We ran rev-vdW-DF2//r2SCAN+rVV10 on the reaction MoCl5 → MoCl4* + Cl* at a full inhibitor layer of octylphosphonic acid (bound by OctPO3H2 → PC8H18O3* + ½ H2; 5.0 per nm²) on bare TiN(100) (1.78 nm² cell) (remark: not checked against measurements; a product has no bond to the surface, and might desorb) and found that its reaction energy (from the separated reactants to the adsorbed products) is -1.35 eV.
When the reaction [C6H5N]H* + NiCp2 → [C6H5N]Ni(C5H5)* + CpH (NiCp2 = bis(cyclopentadienyl)nickel) at a full inhibitor layer of aniline (bound by aniline → C6H6N* + ½ H2; 1.9 per nm²), less one molecule per cell, on clean Ru(0001) (1.57 nm² periodic slab model) is calculated with optB88-vdW//r2SCAN+rVV10 (remark: not checked against measurements; a spectator ligand has slipped on or left its metal), the reaction energy (from the separated reactants to the adsorbed products) is -1.39 eV.
When the reaction [C4H9S]* + Ru(tmm)(CO)3 → [C4H9S]Ru(tmm)(CO)2* + CO (Ru(tmm)(CO)3 = tricarbonyl(trimethylenemethane)ruthenium) at a full inhibitor layer of butanethiol (bound by BuSH → C4H9S* + ½ H2; 5.0 per nm²), less one molecule per cell, on (110) face of molybdenum with a half monolayer of atomic oxygen adsorbed in threefold hollow positions (2×1 periodicity) (1.82 nm² periodic slab model) is calculated with rev-vdW-DF2//r2SCAN+rVV10 (remark: not checked against measurements; the reference layer relaxed to a lower form), the reaction energy (from the separated reactants to the adsorbed products) is 1.57 eV and the reaction energy (from the separated reactants to the separated products) is 1.41 eV.
We ran r2SCAN+rVV10 on the reaction HfCp(NMe2)3 → Hf(NMe2)3* + C5H5* (with further changes of bonds; HfCp(NMe2)3 = (cyclopentadienyl)tris(dimethylamido)hafnium) on NiSi(010) without adsorbates, in the Pnma convention that takes b as the shortest axis (1.13 nm² periodic slab model) (remark: not checked against measurements; other bonds change too; the slab has a lower form) and found that its reaction energy (from the separated reactants to the adsorbed products) is -2.38 eV.
When the reaction Ru(tmm)(CO)3 → Ru(tmm)(CO)2* + CO (Ru(tmm)(CO)3 = tricarbonyl(trimethylenemethane)ruthenium) at a full inhibitor layer of ethanol (bound by EtOH + OH* → C2H5O* + H2O; 4.5 per nm²), less one molecule per cell, on hydroxylated monoclinic ZrO2(-111), with 4.5 bridging OH per nm² (1.33 nm² cell) is calculated with r2SCAN+rVV10 (remark: not checked against measurements; a spectator ligand has slipped on or left its metal), the reaction energy (from the separated reactants to the separated products) is 1.56 eV.
When the reaction C4H7O2* + H2 → nPrCOOH + H* at a full inhibitor layer of butanoic acid (bound by nPrCOOH + OH* → C4H7O2* + H2O; 4.5 per nm²) on amorphous Al2O3 film surface with an areal OH density of 7.2/nm² (1.11 nm² periodic slab model) is calculated with rev-vdW-DF2//r2SCAN+rVV10 (remark: r2SCAN+rVV10 missed its lab check on layers' densities and losses; one patch of a glass that a learned potential made; the reference surface relaxed to a lower form; the slab has a lower form), the reaction energy (from the separated reactants to the adsorbed products) is 1.21 eV, the reaction energy (from the separated reactants to the separated products) is 1.97 eV and the desorption energy of the gaseous product is 0.76 eV.
We ran r2SCAN+rVV10 on the reaction Ru(tmm)(CO)3 → Ru(tmm)(CO)2* + CO (Ru(tmm)(CO)3 = tricarbonyl(trimethylenemethane)ruthenium) on β-Si3N4(0001) with 6.0 Si-H and 6.0 NH per nm² (1.50 nm² cell) (remark: not checked against measurements) and found that its reaction energy (from the separated reactants to the separated products) is 1.14 eV.
We ran r2SCAN+rVV10 on the reaction MoCl5 → MoCl4* + Cl* at a full inhibitor layer of trimethoxy(propyl)silane (bound by Si(nPr)(OMe)3 → SiC6H15O3* + ½ H2; 1.4 per nm²), less one molecule per cell, on bare Co(0001) (1.47 nm² cell) (remark: not checked against measurements; its electronic state is in doubt; other bonds change too) and found that its reaction energy (from the separated reactants to the adsorbed products) is -5.21 eV.
We ran r2SCAN+rVV10 on the reaction HfCp(NMe2)3 → C11H22HfN3* + H* (by C-H scission; HfCp(NMe2)3 = (cyclopentadienyl)tris(dimethylamido)hafnium) at a full inhibitor layer of butanoic acid (bound by nPrCOOH → C4H7O2* + ½ H2; 6.1 per nm²), less one molecule per cell, on bare Cu(111) (1.48 nm² cell) (remark: not checked against measurements; a product has no bond to the surface, and might desorb; the inhibitors move aside, over an unknown barrier) and found that its reaction energy (from the separated reactants to the adsorbed products) is 0.75 eV.
We ran rev-vdW-DF2//r2SCAN+rVV10 on the reaction Ru(tmm)(CO)3 → RuC7H6O3* (in which the surface's O-H bond parts; Ru(tmm)(CO)3 = tricarbonyl(trimethylenemethane)ruthenium) on hydroxylated hexagonal La2O3(0001), with 10.0 OH per nm² (1.20 nm² cell) (remark: not checked against measurements; the slab has a lower form; the surface has many forms, and lower ones may exist) and found that its reaction energy (from the separated reactants to the adsorbed products) is -1.02 eV.
When the reaction RuO4 → RuO3* + O* (opening one of the surface's Si-Si bonds, with one of its O inserted into a bond of the surface) on silicon (100) surface, 2×1 dimer reconstruction, with one chlorine atom on each dimer atom (1.18 nm² periodic slab model) is calculated with rev-vdW-DF2//r2SCAN+rVV10 (remark: not checked against measurements; a structure isn't fully relaxed; the product isn't quite the equation's), the reaction energy (from the separated reactants to the adsorbed products) is -3.48 eV.
We ran HSE06-D3(BJ)//r2SCAN+rVV10 on the reaction O-H* + RuCp2 → O-Ru(C5H5)* + CpH (RuCp2 = bis(cyclopentadienyl)ruthenium) on SiC (4H polytype, (0001) surface, one OH bound to each top Si) (0.98 nm² periodic slab model) (remark: not checked against measurements; on the hexagonally stacked one of this polytype's two terraces) and found that its reaction energy (from the separated reactants to the adsorbed products) is 1.19 eV, its reaction energy (from the separated reactants to the separated products) is 1.61 eV and its desorption energy of the gaseous product is 0.41 eV.
We ran rev-vdW-DF2//r2SCAN+rVV10 on the reaction Ru(tmm)(CO)3 → Ru(tmm)(CO)2* + CO (Ru(tmm)(CO)3 = tricarbonyl(trimethylenemethane)ruthenium) at a full inhibitor layer of butanethiol (bound by BuSH + F* → C4H9S* + HF; 4.2 per nm²) on amorphous HfO2 surface with 6.7 F atoms per nm² (1.19 nm² periodic slab model) (remark: not checked against measurements; a surface atom is drawn up, over an unknown barrier; one patch of a glass that a learned potential made; the slab has a lower form) and found that its reaction energy (from the separated reactants to the adsorbed products) is 2.40 eV and its reaction energy (from the separated reactants to the separated products) is 2.42 eV.
We ran optB88-vdW//r2SCAN+rVV10 on the reaction O-H* + HfCp(NMe2)3 → O-Hf(NMe2)3* + CpH (HfCp(NMe2)3 = (cyclopentadienyl)tris(dimethylamido)hafnium) on native oxide of Co metal (wurtzite CoO(0001) model, 5.7 bridging OH groups per nm²) (1.40 nm² periodic slab model) (remark: not checked against measurements; this method nearly closes the oxide's gap) and found that its reaction energy (from the separated reactants to the adsorbed products) is -2.15 eV, its reaction energy (from the separated reactants to the separated products) is -1.60 eV and its desorption energy of the gaseous product is 0.55 eV.
We ran r2SCAN+rVV10 on the reaction Si(NCO)4 → SiC4N4O4(CH3)* (in which the surface's Si-C bond parts, with what it took from the surface in brackets) on methylated amorphous SiO2 (a model of SiOCH), with 2.8 Si-CH3 and 1.4 OH per nm² (1.45 nm² cell) (remark: not checked against measurements; one patch of a glass that a learned potential made; the slab may have a lower form) and found that its reaction energy (from the separated reactants to the adsorbed products) is -1.20 eV.
When the reaction Ru(C5H5)(CO)2* + H2 → RuH(CO)2* + CpH on a-Ta2O5 with 4.7 OH nm⁻², bearing O-Ru(C5H5)(CO)2* from O-H* + CpRu(CO)2Et → O-Ru(C5H5)(CO)2* + C2H6 (1.27 nm² periodic slab model) is calculated with HSE06-D3(BJ)//r2SCAN+rVV10 (remark: not checked against measurements; one patch of a glass that a learned potential made; the slab has a lower form), the reaction energy (from the separated reactants to the separated products) is 1.00 eV.
When the reaction [C4H9S]* + ZrCl4 → Cl* + [C4H9S]ZrCl3* at a full inhibitor layer of butanethiol (bound by BuSH → C4H9S* + ½ H2; 6.1 per nm²), less one molecule per cell, on clean W(110) (1.48 nm² periodic slab model) is calculated with rev-vdW-DF2//r2SCAN+rVV10 (remark: not checked against measurements; the reference layer relaxed to a lower form), the reaction energy (from the separated reactants to the adsorbed products) is -1.20 eV and the reaction energy (from the separated reactants to the separated products) is 1.53 eV.
When the reaction Ru(C5H5)Et(CO)* + H2 → RuH(C5H5)(CO)* + C2H6 on AlN(0001), with NH2 on three in four of the top Al atoms and NH3 on the rest, carrying the product of RuCpEt(CO)2 → Ru(C5H5)Et(CO)* + CO (1.00 nm² periodic slab model) is calculated with HSE06-D3(BJ)//r2SCAN+rVV10 (remark: not checked against measurements; the polar slab has an unscreened field; the precursor's own reaction is doubtful), the reaction energy (from the separated reactants to the separated products) is -1.08 eV.
We ran optB88-vdW//r2SCAN+rVV10 on the reaction C2H3O2* + H2 → AcOH + H* at a full inhibitor layer of acetic acid (bound by AcOH + OH* → C2H3O2* + H2O; 4.1 per nm²) on amorphous MoO3 surface bearing 4.1 OH groups per square nanometer, a model of the native oxide on Mo metal (1.46 nm² periodic slab model) (remark: r2SCAN+rVV10 missed its lab check on layers' densities and losses; one patch of a glass that a learned potential made; the reference surface relaxed to a lower form) and found that its reaction energy (from the separated reactants to the separated products) is 1.08 eV.
We ran r2SCAN+rVV10 on the reaction [C4H10O3P]H* + Ru(EtCp)2 → [C4H10O3P]Ru(EtCp)* + EtCpH (Ru(EtCp)2 = bis(ethylcyclopentadienyl)ruthenium) at a full inhibitor layer of butylphosphonic acid (bound by BuPO3H2 + OH* → PC4H10O3* + H2O; 3.8 per nm²) on model Ru native oxide: disordered RuO2 overlayer on Ru(0001), 3.8 OH per nm² (1.57 nm² periodic slab model) (remark: not checked against measurements; a spectator ligand has slipped on or left its metal; one patch of a glass that a learned potential made) and found that its reaction energy (from the separated reactants to the adsorbed products) is 1.59 eV.
We ran rev-vdW-DF2//r2SCAN+rVV10 on the reaction C5H13O2Si* + H* → C3H8 + C2H6O2Si* at a full inhibitor layer of trimethoxy(propyl)silane (bound by Si(nPr)(OMe)3 + H* → SiC5H13O2* + CH4O; 2.0 per nm²) on amorphous WO3 with an OH density of 4.1 nm⁻², as a model of native W oxide (1.46 nm² periodic slab model) (remark: r2SCAN+rVV10 missed its lab check on layers' densities and losses; a structure isn't fully relaxed; one patch of a glass that a learned potential made) and found that its reaction energy (to the separated products) is 1.69 eV and its desorption energy of the gaseous product is 0.08 eV.
We ran optB88-vdW//r2SCAN+rVV10 on the reaction O-H* + HfCl4 → O-HfCl3* + HCl on Si0.5Ge0.5(100) terminated with OH on the Si atom and H on the Ge atom of every dimer, on alternate sides of the row (1.22 nm² periodic slab model) (remark: not checked against measurements; one random arrangement of the alloy) and found that its reaction energy (from the separated reactants to the adsorbed products) is -0.95 eV, its reaction energy (from the separated reactants to the separated products) is -0.47 eV and its desorption energy of the gaseous product is 0.47 eV.
When the reaction O-H* + RuCp2 → O-Ru(C5H5)* + CpH (RuCp2 = bis(cyclopentadienyl)ruthenium) on amorphous Si2N2O with 1.7 NH2, 3.4 OH and 3.4 NH per nm² (1.18 nm² cell) is calculated with optB88-vdW//r2SCAN+rVV10 (remark: not checked against measurements; its edge-sharing tetrahedra may be unusually reactive; one patch of a glass that a learned potential made; the slab has a lower form), the reaction energy (from the separated reactants to the adsorbed products) is 0.36 eV, the reaction energy (from the separated reactants to the separated products) is 2.00 eV and the desorption energy of the gaseous product is 1.64 eV.
We ran rev-vdW-DF2//r2SCAN+rVV10 on the reaction Ru(tmm)(CO)3 → Ru(tmm)(CO)2* + CO* (Ru(tmm)(CO)3 = tricarbonyl(trimethylenemethane)ruthenium) at a full inhibitor layer of aniline (bound by aniline → C6H6N* + ½ H2; 3.4 per nm²), less one molecule per cell, on bare WC(0001), W-terminated (0.88 nm² periodic slab model) (remark: not checked against measurements; the layer has a lower form) and found that its reaction energy (from the separated reactants to the adsorbed products) is -1.80 eV.
We ran r2SCAN+rVV10 on the reaction Mo(CO)2(NO)* + H2 → Mo(CO)(NO)(H2)* + CO on Cu2O(100) with 5.6 bridging OH per nm² (a model of copper's native oxide), carrying the product of O-H* + Mo(MeCp)(CO)2(NO) → O-Mo(CO)2(NO)* + MeCpH (1.43 nm² cell) (remark: not checked against measurements; the reference surface relaxed to a lower form; the surface rearranged as it relaxed) and found that its reaction energy (from the separated reactants to the adsorbed products) is 1.05 eV, its reaction energy (from the separated reactants to the separated products) is 1.31 eV and its desorption energy of the gaseous product is 0.26 eV.